{"formula": "CoInTiS3", "sg": "P21/m", "xc": "r2SCAN", "modulus of rigidity [GPa]": 22.0, "modulus of elasticity [GPa]": 53.5, "Poisson's ratio": 0.22, "density ρ [g/cm3]": 4.29, "bulk modulus [GPa]": 26.0, "universal elastic anisotropy (AU)": 2.6}